DFT results

[PBEsol] single zinc atom on the (0001) face of titanium (remark: the program warned about an electronic state): nearest Ti neighbor distance in the transition-state geometry of the most favorable hop = 2.55 Å, height h at the TS of the most favorable hop, above the top atom of the clean surface = 1.97 Å, Hirshfeld spin moment (absolute value) of the diffusing adatom at the top of the lowest hopping barrier = 0.01 μ_B